Si4O5N2-on-silicon system with (001) substrate orientation, O atom (bonded to 2 Si at 1.62 to 1.67 Å with an angle of 129°; 1.9 Å from the defect's centre; 5.2 Å into the amorphous Si4O5N2 from the other interface) at a Si dangling bond (backed by two N and one O) with added F (charge 0; 4.1 Å into the amorphous Si4O5N2 from the interface) in a stack by HSE06 ΔSCF (remark: atoms' shifts narrowly missed their lab check; one small model of the interface) => ΔBE (O 1s, same atom, with defect minus without) 0.32 eV
the gas-phase protolysis Pt(MeCp)(CH3)I2 + HI → Pt(MeCp)I3 + CH4 by transition-state theory with Eckart tunneling on r2SCAN-D4//ωB97X-D3(BJ) (remark: the same calculation in ωB97M-V missed its lab check on rates) => log10(k_∞/cm³ molecule⁻¹ s⁻¹) at 100 °C -30.9, log10(k_∞/cm³ molecule⁻¹ s⁻¹) at 200 °C -27.3, log10(k_∞/cm³ molecule⁻¹ s⁻¹) at 300 °C -25.0, log10(k_∞/cm³ molecule⁻¹ s⁻¹) at 400 °C -23.3
the gas-phase protolysis Rh(EtCp)(chd) + HI → Rh(chd)I + EtCpH, EtCpH: 1-ethylcyclopentadiene, chd: 1,3-cyclohexadiene by transition-state theory with Eckart tunneling on PBE0-D3(BJ)//ωB97X-D3(BJ) (remark: the same calculation in ωB97M-V missed its lab check on rates) => log10(k_∞/cm³ molecule⁻¹ s⁻¹) at 100 °C -18.9, log10(k_∞/cm³ molecule⁻¹ s⁻¹) at 200 °C -17.8, log10(k_∞/cm³ molecule⁻¹ s⁻¹) at 300 °C -17.1, log10(k_∞/cm³ molecule⁻¹ s⁻¹) at 400 °C -16.6
reaction HN(CH3)2* → N(CH3)2* + H* on Al-terminated γ-TiAl(110) precovered with 8.8 C per nm², lateral cell area: 1.37 nm² by harmonic transition-state theory on optB88-vdW//rev-vdW-DF2 (remark: the same calculation in rev-vdW-DF2 missed its lab check on clean surfaces' barriers; the surface itself rearranges; the layer rearranges into a lower form than its reference; an adsorbed state may be short-lived; the layer has a lower arrangement that the search missed; counts from the reactant's rearranged layer; may include a further rebuilding of the surface; the layer is metastable) => log10 of the reverse rate constant in s⁻¹ at 300 °C, per site at unit coverages 1.2
clean In0.5Ga0.5As(110), O atom (bonded to Mo) of intact adsorbed MoO2Cl2, surface coverage 0.69 nm⁻² by HSE06 ΔSCF on r2SCAN+rVV10 geometries (remark: its lab check passed, but had no case like this; the alloy is an ordered stand-in; less sure, as electrons probably drifted into a level that the hole pulls down) => O 1s BE (vs. E_vac of the adsorbate-free surface, one-point calibration to experiment) 535.77 eV
amorphous indium-gallium oxide (1:2 In:Ga), In atom (bonded to 5 O; 3.07 Å from the defect) at interstitial H (charge -1; as a hydroxyl; nearest metals In at 2.5 Å, In at 2.5 Å, In at 2.5 Å, Ga at 2.9 Å and Ga at 3.1 Å) by HSE06 on r2SCAN geometries (remark: such values missed their lab check, which had only other elements; a learned potential made the glass; metals trap two of the electrons, and in HSE06 such forms are almost never as stable as charge +1; includes a lasting rearrangement of the glass) => nuclear quadrupole interaction constant C_Q(¹¹⁵In) -266 MHz
indium monophosphide, H-B pair (H_{i}–B_{In}), charge 0, spin 1/2, about C3v symmetry, nucleus: In with 4 P at 2.55 to 2.58 Å, 6.67 Å from the atom with the most spin, mean of 3 alike by r2SCAN on HSE06 geometries (remark: this charge is never the stable one) => atomic spin population (Voronoi partitioning) 0.009 electrons
α-cristobalite SiO2(101) with 2.4 OTMS and 2.4 OH per nm², reaction O-H* + WF6 → O-WF5* + HF (first ligand exchange), lateral cell size 1.63 nm² by r2SCAN+rVV10 => vacuum-aligned highest occupied eigenvalue of the slab in the final state without any gas-phase product -6.91 eV, E_LUMO of the reacted slab vs. vacuum (any gas-phase product removed) -4.72 eV, post-step minus pre-step surface dipole moment per cell (outward positive, any released gas excluded) -0.29 e Å
non-crystalline TiSi2O6, reaction Ti-O + NH3 → Ti-NH2 + H-O of one molecule with one Ti-O bond, r(Ti–O) = 1.82 Å, θ(Ti–O–Si) = 140°, one bond selected for low E_TS, attacked Ti CN = 6 (O), leaving O CN = 1 (Si) + 1 (Ti) by r2SCAN on r2SCAN+rVV10 geometries (remark: the same calculation in r2SCAN+rVV10 missed its lab check on reaction energies; a learned potential made the glass; other bonds change too; the search is unsure in glasses with a metal; the attacked bond doesn't fully break) => ΔE_rxn (vs. free molecule + empty glass, negative = favourable) -0.29 eV
O vacancy near the SiO2/Al0.25Ga0.75N interface, polar faces of Al0.25Ga0.75N, 1.8 Å into the amorphous SiO2 from interface 2, the N face, (000-1), of Al0.25Ga0.75N against SiO2, at a site bonded to 1 Ga + 1 Si, Fermi level at the VBM of Al0.25Ga0.75N, against O2 molecules by HSE (remark: one site in one model; not checked against measurements) => formation energy, charge state 0 3.87 eV
(CH3)2NNH2(ads) → N(CH3)2(ads) + NH2(ads) on Rh(111) at an acac precoverage of 1.9 nm⁻², 1.57 nm² cell, acac: acetylacetonate by harmonic transition-state theory on RPBE//rev-vdW-DF2 (remark: any barrier to entering the layer is left out; may be too fast, as any rise to the separated fragments isn't counted) => log10 of the unblocked reaction probability per gas-surface encounter at 300 °C (no blocking by the layer) -7.2
amorphous gallium-zinc oxide (1:2 Ga:Zn), O atom (bonded to 1 Ga and 3 Zn; 3.02 Å from the defect) at an O vacancy (charge 0; the missing O was bonded to 1 Ga and 2 Zn; nearest metals Zn at 1.3 Å, Ga at 1.6 Å, Zn at 1.7 Å, Zn at 3.4 Å and Ga at 3.5 Å) by r²SCAN (remark: not checked against measurements; a learned potential made the glass; with the core hole its sign may differ) => O 1s binding energy shift in the initial-state approximation, relative to the O mean in the pristine film 0.40 eV, defect-induced initial-state shift in the O 1s binding energy of the same atom 0.01 eV
a-InGaZnO (In:Ga:Zn = 4:1:1), Zn atom (bonded to 4 O; 3.52 Å from the defect) at an O vacancy with one H 4.0 Å away (charge -1; as H on metal; the missing O was bonded to 4 In; the metals nearest to the vacant site are In at 1.7 Å, In at 1.9 Å, In at 2.0 Å, Zn at 3.7 Å and Ga at 3.8 Å) by r²SCAN (remark: such values missed their lab check; a learned potential made the glass; metals trap two of the electrons, and in HSE06 such forms are almost never as stable as charge +1; the sign means little, as η is near 1) => ⁶⁷Zn quadrupole coupling constant (C_Q) -13.5 MHz, quadrupolar asymmetry parameter η_Q 0.98
clean aluminum (111) surface, ordered monolayer of the phosphonic acid C8H19O3P (R-PO(OH)2 → RPO3H* + ½ H2, R = octyl) by optB88-vdW on rev-vdW-DF2 geometries (remark: not checked against measurements; a thicker slab binds a little more weakly; a small difference, which magnifies errors) => ΔE_rxn per additional molecule for a coverage change from 3.63 to 4.15 nm⁻² (exothermic if negative) -3.2 eV, ΔE_rxn per additional molecule for a coverage change from 4.15 to 4.84 nm⁻² (exothermic if negative) -3.2 eV
Al2O3/GaN(0001), Al atom (bonded to 5 O at 1.81 to 1.92 Å; 2.3 Å from the defect's centre; 4.4 Å into the amorphous Al2O3 from the interface at the Ga face (0001) of GaN) at interstitial H (charge +1; 5.3 Å into the amorphous Al2O3 from the interface at the N face (000-1) of GaN) in a stack by HSE06 ΔSCF (remark: atoms' shifts narrowly missed their lab check; one small model of the interface; the glass has partly ordered; includes a wider rearrangement of the stack; the frozen core made Al's shifts 12% off in test molecules) => ΔE_B(Al 2p) referenced to the average line position inside the a-Al2O3 layer without the defect -0.04 eV
zinc monoxide, Ni incorporated on the Zn sublattice (Ni_{Zn}), charge 0, spin 1, about Cs symmetry, nucleus: O with 4 Zn at 1.97 to 1.98 Å, 4.97 Å from the atom with the most spin, mean of 2 alike by PBEsol on HSE06 geometries => isotropic hyperfine parameter a for ¹⁷O 4.16 MHz, electron–nuclear dipolar coupling constant T for ¹⁷O (A∥ = A_iso + 2T) -0.70 MHz, ¹⁷O quadrupole coupling constant -0.32 MHz, atomic spin population (Voronoi partitioning) 0.005 electrons
MoO2F2(ads) → MoOF2(ads) + O(ads) on Mo(110) at a CO precoverage of 10.7 nm⁻², lateral cell area: 1.12 nm² by rev-vdW-DF2 (remark: this method missed its lab check on clean surfaces' barriers; the layer rearranges into a higher form than its reference, and a lower one may exist) => activation energy from the adsorbed reactant 1.13 eV
gaseous Yb2(C5H5)4(NH2)2, from the crystal with space group I222 by rev-vdW-DF2 => total dipole moment 0.01 D, minimum harmonic wave number 26 cm-1, average Yb–C bond length 2.613 Å, average Yb–N bond length 2.313 Å, mean Yb···Yb distance of bridged pairs 3.504 Å
(Ba, Zr) co-substituted perovskite CaTiO3 (4 Ba on Ca sites and 4 Zr on Ti sites per 8 formula units), single SQS, zero stress, space group P1, pseudocubic axes with a ≤ b ≤ c by PBEsol on r2SCAN+rVV10 geometries (remark: not checked against measurements) => site-averaged aa component of the Ti Born effective charge tensor 6.14 e, site-averaged b-axis Born effective charge of titanium 5.89 e, mean titanium Born dynamical charge along c 5.15 e, site-averaged aa component of the Zr Born effective charge tensor 6.14 e, site-averaged b-axis Born effective charge of zirconium 6.13 e, mean zirconium Born dynamical charge along c 5.82 e
IrSi (Pnma), W migration by the vacancy mechanism, on Ir's site, paired with a vacancy of Ir, axes b < a < c by r²SCAN => QTAIM (Bader) net atomic charge of W at the saddle point 0.38 e, W magnetic moment at the saddle point 1.08 Bohr magnetons, relaxation volume at the saddle point 6.3 Å³, minimum W-Si distance at the transition state 2.32 Å, minimum W-Ir distance at the transition state 2.75 Å
beta-trisilicon tetranitride, K incorporated on the Si sublattice (K_{Si}), defect charge -3, off-center K resembling an interstitial next to a vacancy, scattering by free carriers excluded, 1e20 defects per cm³ by HSE06 (partly with r2SCAN force constants) + T-matrix and Boltzmann transport (remark: the same calculation in r2SCAN missed its lab check on dopants that give free carriers; the defect's scattering is probably a little low; this method makes the pure crystal's conductivity far too high; rough, as a distortion around the defect is nearly unstable) => average phonon-defect scattering rate at 2 THz due to force-constant changes only 1.3 ns⁻¹, average phonon-defect scattering rate at 3 THz due to force-constant changes only 29 ns⁻¹, average phonon-defect scattering rate at 4 THz due to force-constant changes only 40 ns⁻¹, average phonon-defect scattering rate at 6 THz due to force-constant changes only 190 ns⁻¹, average phonon-defect scattering rate at 8 THz due to force-constant changes only 240 ns⁻¹, average phonon-defect scattering rate at 12 THz due to force-constant changes only 210 ns⁻¹
beta-gallium sesquioxide (C2/m), Li-Ca pair (Li_{Ga}–Ca_{Ga}), ground-state structure at each charge state q by DD-r2SCAN (remark: the supercell may bias an open shell's anisotropy; not checked against measurements) => slope of the defect formation energy versus biaxial strain in the (001) plane (tensile positive) for charge state 0 -296 meV/%, dE_f/dε (uniaxial stress ∥ [100], tensile ε > 0, q = 0) -97 meV/%
hexagonal lanthanum sesquioxide, Y-Hf pair (Y_{La}–Hf_{La}), ground-state structure at each charge state q by DD-r2SCAN (remark: not checked against measurements) => min eig(P_ij), elastic dipole tensor, q = -1, E_F − E_VBM = 0 (positive for expansion) -9.2 eV, intermediate principal value of the elastic dipole tensor (positive = expansive) for charge state -1, Fermi level at the VBM -2.8 eV, maximum eigenvalue of the elastic dipole tensor P_ij for q = -1 and E_F = E_VBM (positive = expansive) 0.3 eV
amorphous gallium-zinc oxide (5:1 Ga:Zn), O atom (bonded to 3 Ga; 2.70 Å from the defect) at an O vacancy holding two H (charge +2; as one H on metal and a hydroxyl; the missing O was bonded to 3 Ga; nearest metals Ga at 1.8 Å, Ga at 2.0 Å, Ga at 2.2 Å, Ga at 3.1 Å and Zn at 3.6 Å) by r²SCAN (remark: such values missed their lab check; a learned potential made the glass) => NQCC C_Q for ¹⁷O 4.71 MHz, quadrupolar asymmetry parameter η_Q 0.63
amorphous In2O3 (a-In2O3), O atom (of a hydroxyl; neighbours In at 2.12 Å (which has 5 O), In at 2.19 Å (6 O); H at 0.988 Å; 0.99 Å from the defect) at interstitial H (charge +1; as a hydroxyl; nearest metals In at 2.5 Å, In at 2.6 Å, In at 2.7 Å, In at 2.8 Å and In at 3.0 Å), 1 eV line broadening, absolute energy scale set by the measured peak of ZnO by r2SCAN with a full core hole (remark: not checked against measurements; a learned potential made the glass) => cross section at the 1st of 3 maxima in the O K-edge NEXAFS spectrum 0.70 Mb, O K-edge absorption cross section at the 2nd of 3 peaks 1.07 Mb, σ_abs at the 3rd of 3 O K-edge peaks 0.93 Mb
Si-O bond breaking by acid hydrolysis (H3O⁺, aqueous) in the Si(CH3)F2-OSiH3 cluster model of a low-dielectric-constant organosilicate, associative pathway, 3 additional explicit waters, etchant concentration 1 mol/L by ωB97M-V/C-PCM//B3LYP-D4 (remark: this method missed its lab check; probably too high, as the hydronium must stay beside the bond) => Gibbs free energy of the reactant complex relative to the separated reactants at 25 °C 45.7 kJ/mol, ΔG of the first intermediate (adduct) vs. separated reactants at 25 °C 99.6 kJ/mol, Gibbs free energy of the second transition state (H transfer) relative to the separated reactants at 25 °C 108.6 kJ/mol, ΔG of the second intermediate vs. separated reactants (adduct, 25 °C) 93.8 kJ/mol, ΔG(separated reactants → product complex) at 25 °C 65.0 kJ/mol
reaction 2 Cu(s) + H2O2(g) → Cu2O(s) + H2O(g) by optB88-vdW//rev-vdW-DF2 (remark: not checked against measurements) => electronic energy of reaction -2.62 eV, thermodynamic driving force as ΔG of reaction at 200 °C, each gas at 1 bar -2.61 eV, thermodynamic driving force as ΔG of reaction at 300 °C, each gas at 1 bar -2.60 eV, thermodynamic driving force as ΔG of reaction at 400 °C, each gas at 1 bar -2.60 eV
sublimation Ag4(C10H17N2)4(s) → Ag4(C10H17N2)4(g) (C10H17N2 has SMILES CC1(C)CC2CC(C)(C)[N-]C2=N1), molecular crystal, space group Fddd, 2 formula units per primitive cell, an ordered model of a disordered crystal by rev-vdW-DF2 (remark: this method missed its lab check on differences between like compounds; this functional's sublimation energies depend on the pseudopotentials) => electronic sublimation energy (no vibrational corrections) 221.3 kJ/mol, latent heat of sublimation at 298 K 217.0 kJ/mol, E_coh (relative to isolated molecules at the in-crystal geometry) 235.2 kJ/mol, energy of the gas-phase optimised molecule relative to the isolated molecule in its crystal conformation -13.9 kJ/mol
stepped Si(001)-(2×1) with rebonded SB steps, H-terminated except at the reaction site, reaction Ge2H6(g) → Ge2H5* + H* (dissociative adsorption) at the two atoms of the upper terrace's last dimer (bare Si and bare Si), lateral cell area of 4.73 nm² by transition-state theory on r2SCAN+rVV10 (remark: this method missed its lab check on barriers) => log10(k/s⁻¹) from the adsorbed state at 800 °C 11.5, log10(k/s⁻¹) from the adsorbed state at 1000 °C 11.6
O vacancy near the o-Hf0.5Zr0.5O2(100)/a-Al2O3 interface, site 2.8 Å inside orthorhombic Hf0.5Zr0.5O2, counted from interface 2, coordinated to 2 Hf and 2 Zr by TASK (remark: one site in one model; the same calculation in HSE06 missed its lab check) => effective Hubbard correlation energy U of the defect at charge +1 0.19 eV, effective Hubbard correlation energy U of the defect at charge 0 1.23 eV, effective Hubbard correlation energy U of the defect at charge -1 0.30 eV
(100)-oriented Si0.5Ge0.5 in the 2×1 dimer reconstruction with one chemisorbed Cl at every dimer atom, O atom (bonded to 2 Si of the surface; O-surface Si 1.62 to 1.63 Å) of reacted O3 (split into 2 × O (on Si) and O (on Ge and Si)), surface coverage 0.82 nm⁻² by r2SCAN on r2SCAN+rVV10 geometries (remark: one random arrangement of the alloy; other products may be lower) => ground-state Bader charge of O -1.62 e, q_Bader(O) with the core hole (hole charge included) -0.94 e, Bader electrons gained by the adsorbate upon core-hole creation (overestimates the charge transfer) 0.35
uncovered (0001) face of alpha-phase Al2O3, reaction WF5* → WF4* + F* (further dissociation; following WF6 → WF5* + F*; the grafted W is bonded to three O of the surface), lateral cell area of 1.37 nm² by ωB97M-V//r2SCAN+rVV10 (remark: not checked against measurements; the starting surface has a lower form) => reaction energy -0.41 eV, ΔE_r (product at best site found) -1.08 eV